{"compound": "interstitial F at the (112)[1-10] symmetric tilt grain boundary in C11b MoSi2", "system": "1.22 solute atoms per nm²", "method": "r2SCAN + Landauer transport", "remark": "this method missed its lab check on pure metals' clean boundaries; may not be converged; sensitive to the cell, as the crystal has few channels", "excess specific resistance relative to the clean boundary [fΩ m²]": -5.8, "Sharvin-corrected specific resistance [fΩ m²]": 9.00, "average probability of electron reflection [%]": 53.9, "Landauer conductance divided by cross-sectional area [×10¹⁵ S/m²]": 0.05991}
{"compound": "RhAl(110)/wz-GaN(0001)/RhAl(110) stack in short circuit", "system": "8 cation planes thick, CsCl-type RhAl strained to fit the film, abrupt single-domain model, at the interface that the polarization points toward", "method": "r2SCAN+rVV10", "remark": "not checked against measurements; the electrode is strained by up to 7.4%", "number of contacts per unit area between film Ga and electrode Rh atoms [per nm²]": 11.4, "shortest Ga(film)–Rh(electrode) distance [Å]": 2.51, "⟨d⟩ of Ga(film)–Rh(electrode) contacts [Å]": 2.68, "number of contacts per unit area between film Ga and electrode Al atoms [per nm²]": 9.1, "shortest Ga(film)–Al(electrode) distance [Å]": 2.87, "⟨d⟩ of Ga(film)–Al(electrode) contacts [Å]": 2.89}
{"compound": "reaction of adsorbed H2 with adsorbed O to give adsorbed OH and adsorbed H on Ru(10-15) pre-covered with 8.9 O atoms per nm²", "system": "1.35 nm² of surface per periodic cell", "method": "RPBE//rev-vdW-DF2", "remark": "the layer rearranges into a higher form than its reference, and a lower one may exist; the search may have missed a lower arrangement of the layer", "activation energy E_a (reference: reactants adsorbed separately) [eV]": 0.44, "E_a,rev (from separately adsorbed products) [eV]": 1.45, "transition-state energy relative to that on the clean surface, both referenced to the gas phase [eV]": 1.49}
{"compound": "the intermediate in the aqueous cleavage of the Si-N bond of Si(CH3)3-NHSiH3 (a cluster model of SiCN) by HF", "system": "3 further explicit waters, etchant at 1 mol/L, associative path; at this point: adduct", "method": "B3LYP-D4/C-PCM", "length of the Si–N bond to the leaving group [Å]": 2.318, "new Si–F bond length [Å]": 1.800, "angle of the new bond relative to the bond to the leaving group [degrees]": 180}
{"compound": "amorphous phase of InGaZnO4 (3 K/ps quench)", "system": "O atom (bonded to 1 In and 2 Ga; 2.58 Å from the defect) at an O vacancy holding one H (charge -1; as H on metal; the missing O was bonded to 3 In; nearest metals In at 1.9 Å, In at 1.9 Å, In at 2.0 Å, Zn at 2.9 Å and Ga at 3.5 Å)", "method": "r2SCAN", "remark": "not checked against measurements; a learned potential made the glass; metals trap two of the electrons, and in HSE06 such forms are almost never as stable as charge +1; includes a lasting rearrangement of the glass; without the cell's charged background, about 0.2 eV higher per unit of positive charge; with the core hole its sign may differ", "initial-state chemical shift of the O 1s binding energy from its mean in the defect-free film [eV]": 0.26, "defect-induced initial-state shift in the O 1s binding energy of the same atom [eV]": -0.10}
{"compound": "bixbyite Y2O3", "system": "substitutional Pb impurity at the Y site, at the 8a Wyckoff position with 6 O nearest neighbours, average distance 2.28 Å", "method": "DD-RSH-CAM", "remark": "this method missed its lab check", "highest thermodynamically stable charge state [e]": 1}
{"compound": "BaI + I⁻ channel of DEA to gaseous BaI2", "method": "B2GP-PLYP-D3(BJ)//ωB97X-D3(BJ)", "remark": "not checked against measurements", "E_th (thermochemical, 0 K) [eV]": 0.73}
{"compound": "amorphous phase of In-Ga-Zn-O with 2:1:1 cation stoichiometry", "system": "Ga atom (with a share of the trapped electrons; neighbours O at 1.84, 1.96 and 2.04 Å; nearest metal In at 2.66 Å; 1.62 Å from the defect) at an O vacancy holding one H (charge -1; as H on metal; the missing O was bonded to 3 In and 1 Zn; nearest metals Ga at 1.6 Å, In at 1.7 Å, In at 2.4 Å, Zn at 3.0 Å and In at 3.6 Å)", "method": "r2SCAN", "remark": "not checked against measurements; a learned potential made the glass; metals trap two of the electrons, and in HSE06 such forms are almost never as stable as charge +1; without the cell's charged background, about 0.2 eV higher per unit of positive charge; with the core hole its sign may differ", "initial-state chemical shift of the Ga 1s binding energy from its mean in the defect-free film [eV]": 0.26, "defect-induced initial-state shift in the Ga 1s binding energy of the same atom [eV]": 0.21}
{"compound": "gas-phase electron-impact dissociative ionization CH3 + e⁻ → H⁺ + CH2 + 2e⁻", "method": "r2SCAN-D4//ωB97X-D3(BJ)", "remark": "not checked against measurements", "E_th (thermochemical, 0 K) [eV]": 18.23}
{"compound": "single Cr adatom on suspended graphene with a six-atom vacancy formed by removing one hexagonal ring", "method": "HSE06+rVV10 on r2SCAN+rVV10 geometries", "remark": "the same calculation in r2SCAN+rVV10 missed its lab check", "E_ads at the most favorable site, referenced to the isolated atom, positive for binding [eV]": 5.96, "energy of the lowest-energy site referenced to the adatom on the pristine sheet [eV]": -5.70}
{"compound": "a 2-atom Ni cluster on bare tetragonal W2N(001), of the β-Mo2N type", "system": "lowest form found, unreacted with the surface", "method": "PBEsol", "remark": "the same calculation in r2SCAN+rVV10 missed its lab check; rests on an intact structure that is metastable against reacting with the surface; the surface is metastable, as it has a lower form", "binding energy per atom relative to isolated adatoms (positive = bound) [eV]": -0.24, "dissociation energy for loss of one atom as an isolated adatom [eV]": -0.47, "E_form per atom (vs. bulk metal) [eV]": 0.46, "E_b/n relative to isolated gas-phase atoms (positive = bound) [eV]": 5.00}
{"compound": "hydroxylated rutile SnO2(110) with 4.7 terminal OH and 4.7 bridging OH per nm²", "system": "reaction O-InMe2* + H2O → O-InMe(OH)* + CH4 (co-reactant's ligand exchange; following O-H* + InMe3 → O-InMe2* + CH4; the grafted In is bonded to one O and one OH of the surface), cell cross-section 1.29 nm² parallel to the surface", "method": "transition-state theory on r2SCAN+rVV10", "remark": "this method missed its lab check on barriers; a lower path may exist; sensitive to the slab's thickness", "log₁₀ of the first-order rate constant for reaction from the adsorbed state, in s⁻¹, at 300 °C": 5.0, "log₁₀ of the first-order rate constant for reaction from the adsorbed state, in s⁻¹, at 400 °C": 6.3}
{"compound": "Pt in place of one Rh atom 3.7 Å below the Rh(100) surface", "method": "rev-vdW-DF2", "signed vertical distance of Pt above the clean slab's top atoms [Å]": -3.72, "deviation of the platinum atom from the regular lattice position [Å]": 0.01, "shortest Pt–Rh distance [Å]": 2.71, "QTAIM charge of Pt [e]": -0.27, "maximum relaxation distance of any host atom [Å]": 0.03}
{"compound": "amorphous In-Ga-Zn oxide (In:Ga:Zn = 4:1:1)", "system": "In atom (bonded to 6 O; 3.94 Å from the defect) at an O vacancy holding two H (charge +2; as one H on metal and a hydroxyl; the missing O was bonded to 3 In and 1 Zn; nearest metals Zn at 1.9 Å, In at 2.1 Å, In at 2.2 Å, In at 2.4 Å and In at 3.6 Å)", "method": "r2SCAN", "remark": "such values missed their lab check, which had only other elements; a learned potential made the glass", "¹¹⁵In quadrupolar coupling constant C_Q [MHz]": 146, "asymmetry parameter η of the electric field gradient tensor": 0.78}
{"compound": "bare Cu2O(111)", "system": "ordered monolayer of the carboxylic acid C12H24O3 (R-COOH → RCOO* + H*, R = 11-hydroxyundecyl, H* on a surface anion), 3.23 molecules per nm², 1 per cell", "method": "optB88-vdW on rev-vdW-DF2 geometries", "remark": "not checked against measurements; a non-stoichiometric surface may be more stable; protons moved, so the layer isn't quite the equation's product; includes a rearrangement of the surface", "reaction energy per molecule relative to the uncoated surface and gas-phase molecules (negative = favorable) [eV]": -2.87}
{"compound": "Si2N2O on Si(001)", "system": "Si dangling bond (backed by three Si, a centre of the Pb family) near the interface, 0.9 Å on the silicon side of interface no. 1", "method": "HSE06", "remark": "one site in one model; this method failed its lab check", "vertical charge transition level above the Si VBM (charge +1 → 0) [eV]": 0.32, "lattice relaxation energy following the vertical +1 → 0 transition [eV]": 0.19, "vertical charge transition level above the Si VBM (charge 0 → +1) [eV]": -0.09, "lattice relaxation energy following the vertical 0 → +1 transition [eV]": 0.22, "configuration-coordinate difference ΔQ between the +1 and 0 charge states [amu^½ Å]": 1.7}
{"compound": "amorphous In-Ga-Zn oxide (In:Ga:Zn = 5:1:3)", "system": "In atom (bonded to 5 O; 3.94 Å from the defect) at an O vacancy holding one H (charge -1; as H on metal; the missing O was bonded to 3 In and 1 Zn; nearest metals In at 1.7 Å, Zn at 2.1 Å, In at 2.5 Å, In at 2.6 Å and In at 3.4 Å)", "method": "r2SCAN", "remark": "not checked against measurements; a learned potential made the glass; it may ionize in a larger cell; metals trap two of the electrons, and in HSE06 such forms are almost never as stable as charge +1; without the cell's charged background, about 0.2 eV higher per unit of positive charge; with the core hole its sign may differ", "initial-state chemical shift of the In 1s binding energy from its mean in the defect-free film [eV]": -0.43, "defect-induced initial-state shift in the In 1s binding energy of the same atom [eV]": -0.11}
{"compound": "amorphous phase of In-Ga-Zn-O with 5:1:6 cation stoichiometry", "system": "O atom (of a hydroxyl; neighbours Zn at 2.09 Å (which has 4 O), In at 2.32 Å (6 O), In at 2.39 Å (5 O); H at 0.968 Å; 0.97 Å from the defect) at interstitial H (charge +1; as a hydroxyl; nearest metals Zn at 2.6 Å, In at 2.7 Å, In at 2.7 Å, In at 2.9 Å and Zn at 2.9 Å)", "method": "HSE06 on r2SCAN geometries", "remark": "such values missed their lab check; a learned potential made the glass", "nuclear quadrupole coupling constant C_Q of ¹⁷O [MHz]": -6.83, "asymmetry parameter η of the electric field gradient tensor": 0.44}
{"compound": "CoH(PF2)(PF3)2(ads) → Co(PF2)(PF3)2(ads) + H(ads) on CoAl(110) with mixed Al/Co termination", "method": "r2SCAN+rVV10//rev-vdW-DF2", "remark": "this method puts whole depositions too far uphill; the program warned about an electronic state; the slab's lower magnetic state isn't used", "reaction energy with each species adsorbed separately [eV]": -0.17}
{"compound": "As2Se3", "space_group": "C2/m, monoclinic", "system": "interstitial N", "method": "r2SCAN+rVV10 with HSE06 band edges", "remark": "a lower state may be missing; this method missed its lab check on levels", "zero-phonon energy for electron capture at a centre of charge +3 [eV]": 0.71, "relaxation energy for electron capture in charge state +3 [eV]": 0.77}
{"compound": "gas-phase reaction GaCl2(SH) → GaCl2 + SH", "method": "PBE0-D3(BJ)", "remark": "not checked against measurements", "BDE at 298 K [kJ/mol]": 330.2, "reaction entropy at a temperature of 298 K and a pressure of 1 bar [J/(mol K)]": 149}
{"compound": "acetone adsorbed on W(110), with half a layer of O in threefold hollows (2×1)", "system": "molecularly adsorbed at 0.88 per nm²", "method": "vdW-DF2", "remark": "not checked against measurements", "ΔE_ads (negative means binding) [eV]": -0.79}
{"compound": "wurtzite-type AlN with scandium substituted on 16.7% of the cation sites", "system": "(0001) thin film under -3% biaxial strain, one quasirandom Al40Sc8N48 supercell", "method": "r2SCAN+rVV10", "V per cation [Å^3]": 21.09, "unit-cell c/a ratio": 1.659, "mean wurtzite u value": 0.3760, "average in-plane stress (positive = tensile, negative = compressive) [GPa]": -13.1}
{"compound": "reaction SiH3SiH2* → SiH3* + SiH2* on Si/Ti-terminated C54-TiSi2(131) (axes a < b < c)", "method": "optB88-vdW//rev-vdW-DF2", "remark": "not checked against measurements; an adsorbate has partly split", "reaction energy with each species adsorbed separately [eV]": -0.76}